{"formula": "gaseous GaMe2(iBu)", "case": "name: isobutyldimethylgallium", "xc": "G0W0@ωB97X-D3(BJ)//ωB97X-D3(BJ)", "remark": "not checked against measurements", "electron binding energy of occupied level 14, numbered downward from the highest with degenerate levels taken together [eV]": 21.9, "electron binding energy of occupied level 15, numbered downward from the highest with degenerate levels taken together [eV]": 22.2, "electron binding energy of occupied level 16, numbered downward from the highest with degenerate levels taken together [eV]": 25.2, "electron binding energy of occupied level 17, numbered downward from the highest with degenerate levels taken together [eV]": 25.3}
{"formula": "nitrogen–oxygen-vacancy complex in the vicinity of the Si(001)–Si4O5N2 interface", "case": "0.3 Å into the amorphous Si4O5N2 from interface 1", "xc": "HSE06", "remark": "one site in one model; not checked against measurements", "energy of passivation with N2 molecules as the source or sink of atoms (EF midway between the Si VBM and CBM, negative if exothermic) [eV]": -0.35, "energy of the passivation reaction consuming NH3 and liberating 3/2 H2, for a Fermi level in the middle of the Si gap (negative values exothermic) [eV]": 0.77}
{"formula": "H/Si(110) (H-capped everywhere but the reacting site)", "case": "band of the Si-H stretch of SiH bonded to Ge and two Si (one mode per cell) beside the reacting site before the step BH3(g) → BH2* + H* (at two bonded surface atoms (bare Ge and bare Ge)), 1.3 nm² cell", "xc": "rev-vdW-DF2", "remark": "not checked against measurements", "infrared band strength per cell for out-of-plane polarisation [km/mol]": 10}
{"formula": "Si–Si bond oxidation in Si(SiH3)F2-SiH3 (Si cluster model) by aqueous HO2⁻", "case": "2 further explicit waters, etchant at 1 mol/L, multistep oxidation", "xc": "ωB97M-V/C-PCM//B3LYP-D4", "remark": "this method missed its lab check; the change with temperature is unreliable", "log10 of the pseudo-first-order Eyring rate constant per bond in s⁻¹ at 80 °C and 1 mol/L etchant": 8.3}
{"formula": "polar orthorhombic HfO2", "sg": "Pca2_1", "case": "carbon–magnesium defect pair (C_O–Mg_Hf), charge +1, at a 3-fold site of O, C1 symmetry, local vibrational mode: the highest of 2", "xc": "r2SCAN", "remark": "its lab check passed, but had no case like this", "harmonic vibrational wavenumber [1/cm]": 1079, "harmonic frequency with ¹³C substituted for ¹²C at the defect C atom [1/cm]": 1050, "harmonic LVM frequency with one ¹⁶O located 1.40 Å from the defect C replaced by ¹⁸O [1/cm]": 1066}
{"formula": "reaction Cu(iPr-amd)* → Cu(CH3CH(CH2)NC(CH3)NCH(CH3)CH3)* + H* on Al-terminated θ-CuAl2(001) precovered with 2.7 CH3CH(CH2)CH3 per nm²", "case": "1.83 nm² cell, iPr-amd: N,N'-diisopropylacetamidinate", "xc": "r2SCAN+rVV10//rev-vdW-DF2", "remark": "the same calculation in rev-vdW-DF2 missed its lab check on clean surfaces' barriers; the surface itself rearranges; the layer rearranges into a lower form than its reference; counts from the reactant's rearranged layer; the search may have missed a lower arrangement of the layer", "activation energy (Ea) relative to the adsorbed reactant state [eV]": 1.81}
{"formula": "amorphous In-Ga-O with In:Ga = 1:1", "case": "In atom (bonded to 6 O; 2.80 Å from the defect) at an O vacancy with one H 3.2 Å away (charge -1; as H on metal; the missing O was bonded to 3 In and 1 Ga; the metals nearest to the vacant site are Ga at 1.7 Å, In at 1.8 Å, In at 2.5 Å, Ga at 3.6 Å and Ga at 3.7 Å)", "xc": "r2SCAN", "remark": "such values missed their lab check, which had only other elements; a learned potential made the glass; metals trap two of the electrons, and in HSE06 such forms are almost never as stable as charge +1", "¹¹⁵In quadrupolar coupling constant C_Q [MHz]": -176, "η (EFG)": 0.25}
{"formula": "polar orthorhombic (Pca21) HfO2 with Y on 6.25% of the cation sites and compensating vacancies on 1.56% of the O sites", "case": "clamped to the polar phase's (111) plane at -1% biaxial strain, in its own lowest orientation, one quasi-random Hf30Y2O63 cell", "xc": "PBEsol", "remark": "not checked against measurements", "shortest pseudocubic lattice parameter [Å]": 5.026, "median of the three pseudocubic lattice parameters [Å]": 5.054, "length of the longest pseudocubic cell edge [Å]": 5.215}
{"formula": "wurtzite GaN", "sg": "P6_3mc", "case": "iron–lithium defect pair (Fe_Ga–Li_Ga), charge -1, spin 3, about Cs symmetry, nucleus: Ga with 4 N at 1.94 to 1.95 Å, 3.21 Å from the atom with the most spin, mean of 2 alike", "xc": "r2SCAN on HSE06 geometries", "remark": "a state with opposed spins is lower; not HSE06's ground state", "⁶⁹Ga quadrupolar coupling constant CQ [MHz]": -2.22, "atomic spin population (Voronoi partitioning) [electrons]": 0.010}
{"formula": "Si on N's site with added H near the interface of Si3N4 on the polar faces of GaN", "case": "3.9 Å into the GaN from interface 1, the Ga face, (0001), of GaN against Si3N4", "xc": "HSE06", "remark": "one site in one model; includes a wider rearrangement of the stack; its depth differs with its charge; not checked against measurements", "E_bind(H) referenced to H interstitial 4.9 Å deep in GaN, EF at valence-band maximum of GaN, positive for binding [eV]": -0.72, "binding energy (positive if bound) relative to interstitial H 4.9 Å into the GaN, Fermi level at mid-gap of GaN [eV]": -0.64, "dissociation energy to interstitial H 4.9 Å inside the GaN, Fermi level at the bottom of the GaN conduction band [eV]": 0.60}
{"formula": "the gas-phase dissociation PtF(acac)⁻ → PtF + acac⁻", "case": "acac: acetylacetonato", "xc": "ωB97M-V//ωB97X-D3(BJ)", "remark": "not checked against measurements", "reaction energy for dissociation at 0 K [eV]": 2.78}
{"formula": "α-quartz SiO2(10-10) with 7.6 vicinal silanols per nm²", "case": "reaction O-H* + WF6 → O-WF5* + HF (first ligand exchange), 1.31 nm² cell", "xc": "HSE06-D3(BJ)//r2SCAN+rVV10", "remark": "r2SCAN+rVV10 missed its lab check on barriers", "Ea from the adsorbed state [eV]": 0.64, "transition state energy with respect to the isolated reactants [eV]": 0.27, "ΔE‡_rev (adsorbed products) [eV]": 0.10, "overall activation energy, largest rise from any state to a later one, with desorption included [eV]": 0.64}